Computed values

At the PBEsol level, W6Mo3Cr3C2N10 [Cm] shows a volume per atom of 9.5 Å³ per atom.
At the r2SCAN level, a (010) slab of Rb2SnZn2Te4 [C2/m, no. 12] (film 6.7 angstroms in thickness) shows an E_vac − E_CBM of 1.88 eV.
At the r2SCAN+SOC level, SrPd2Au4 [I4/mmm, no. 139] shows a density of states within about 0.4 eV of the Fermi energy of 0.345 states/eV per atom.
According to HSE12s, Fe substituting for Pd in YPdZn4 [F-43m] (1 in 4) has a density of states within about 0.4 eV of the Fermi energy of 0.339 states/eV per atom, a near-E_F spin polarization of 2.71 %, a net spin magnetic moment per cell of 1.39 Bohr magnetons and a maximum site-projected spin moment of 3.368 Bohr magnetons.
At the r2SCAN+D3(BJ)-ATM level, ordered W0.4Mo0.6S0.4Se1.6 [Cm, no. 8] shows a volume per atom of 20.3 Å³ per atom.
At the HSE06 level, ordered SrPbSTe0.75Se0.25 [R3m, no. 160] shows a calculated electronic band gap of 2.28 eV.
At the DD-RSH-CAM level, In3Al3GaP2As5 [Cm] shows a calculated electronic band gap of 1.75 eV.
According to HSE06, Sr3Ir4Sn4 [I-42m, no. 121] has a density of states within about 0.4 eV of the Fermi energy of 0.413 states/eV per atom.
At the SevenNet-0+D3(BJ) (machine-learned potential) level, a neutral La vacancy in LaAlGeO5 [C2/c] (32-atom cell, from the pure elements) shows a defect formation enthalpy ΔH_f of 13.18 eV.
According to PET-OMAD-S (machine-learned potential), a (010) slab of CaAs2 [Pnma, no. 62] (film 9.4 angstroms in thickness) has a surface formation energy of 0.62 J m-2.
According to PBEsol, Ba2CaTaO6 [C2/m, no. 12] has a volume per atom of 15.1 Å³ per atom.
At the r2SCAN+rVV10 level, zirconium at the titanium position (Zr_Ti) in Co2TiO4 [Imma, no. 74] (1 of 4 replaced) (remark: not the ground state) shows a calculated max. energy gap near E_F of 0.654 eV and a calculated highest occupied to lowest unoccupied eigenvalue gap of 0.654 eV.
At the r2SCAN+rVV10 level, a (11-20) slab of CsNiBr3 [P6_3/mmc, no. 194] (film 11.1 angstroms in thickness) shows a maximum site-projected spin moment of 1.558 Bohr magnetons.
According to PBEsol+D3(BJ), cesium at the barium position (Cs_Ba) in Ba2CaS3 [P-3m1, no. 164] (1 of 8 replaced) (remark: doubtful: it includes the strain energy of another functional's geometry) has a substitution energy of 3.90 eV.
At the PET-OMat-S (machine-learned potential) level, cerium at the calcium position (Ce_Ca) in CaF2 [Pnma, no. 62] (1 of 8 replaced) shows a substitution energy of 2.10 eV.
At the PBEsol level, a (101) slab of YGa6 [P4/nbm, no. 125] (film 9.2 angstroms in thickness) shows an electron work function of 4.33 eV.
At the r2SCAN level, the (111) surface of SrTl3 [Pm-3m] (8.4 Å film) shows a calculated electronic band gap of 0.00 eV.
According to LDA, a (100) slab of PdCuAsO [P4/nmm, no. 129] (film 3.9 angstroms in thickness) (remark: doubtful: it includes the strain energy of another functional's geometry) has a surface formation energy of 0.93 J m-2.
At the optB88-vdW level, the (100) surface of Pt4Cu3Sn [I4/mmm] (10.0 Å film) (remark: doubtful: it includes the strain energy of another functional's geometry) shows a surface formation energy of 1.67 J m-2.
At the WC level, MnFe8 [I4/mmm, no. 139] shows a calculated electronic band gap of 0.00 eV.
At the r2SCAN level, a (110) slab of ScAu2Si [Cmcm, no. 63] (film 11.1 angstroms in thickness) shows an average nearest-neighbor distance of 2.584 Å, a film thickness measured between the outermost atomic centers of 9.779 Å and a shortest interatomic distance of 2.462 Å.
According to r2SCAN+rVV10, a neutral lithium interstitial (Li_i) in KTaO3 [C2/m, no. 12] (30-site supercell) (remark: doubtful: differences from other cells or methods may come from unequal k-meshes, smearings or other settings) has a maximum site-projected spin moment of 0.267 Bohr magnetons.
According to PET-OMat-S (machine-learned potential), a neutral Zn vacancy (site 4 of 4) in HgZn4S4Se [Cm] (30-atom cell, from the pure elements) has a defect formation enthalpy ΔH_f of 3.71 eV.
According to PBEsol, zirconium at the hafnium position (Zr_Hf) (3-fold site) in Hf8C4N [R-3m, no. 166] (1 of 16 replaced) has a substitution energy of 0.03 eV.
According to r2SCAN+SOC, a (10-10) slab of Y4AuCu2Zn [R-3m, no. 166] (film 5.7 angstroms in thickness) has an electron work function of 3.25 eV.
At the OFR2 level, bismuth at the tin position (Bi_Sn) in U2Ru2Sn [P4/mbm, no. 127] (1 of 6 replaced) shows a density of states within about 0.4 eV of the Fermi energy of 2.095 states/eV per atom.
According to r2SCAN+SOC, silicon at the gallium position (Si_Ga) (5-fold site) in ScPdGa4 [P2_1/m, no. 11] (1 of 16 replaced) (remark: doubtful: it includes the strain energy of another functional's geometry) has a substitution energy of 0.41 eV.
At the PBEsol level, zinc at the indium position (Zn_In) in InAl5P3Sb3 [P3m1, no. 156] (1 of 4 replaced) (remark: doubtful: the moment doesn't fit the electron count, so bands are partly filled on this k-mesh) shows a net spin magnetic moment per cell of 0.556 Bohr magnetons and a maximum site-projected spin moment of 0.059 Bohr magnetons.
At the r2SCAN level, the neutral aluminum vacancy (V_Al) in Ga2AlPSb2 [I-4m2, no. 119] (30-site supercell) shows an average nearest-neighbor outward relaxation at the defect site of -0.344 Å and a maximum host-atom displacement Δr_max of 0.384 Å.
At the rev-vdW-DF2 level, tungsten at the molybdenum position (W_Mo) in NbMoS2Se2 [P-6m2, no. 187] (1 of 4 replaced) shows a density of states within about 0.4 eV of the Fermi energy of 0.500 states/eV per atom.
At the optB86b-vdW level, CaYIr [F-43m] (remark: doubtful: it includes the strain energy of another functional's geometry) shows an E_f of -0.52 eV/atom.
At the BLYP level, a (10-10) slab of MnHfSb2 [P-3m1, no. 164] (film 10.3 angstroms in thickness) shows a magnetic moment per atom of 0.90 μB/atom.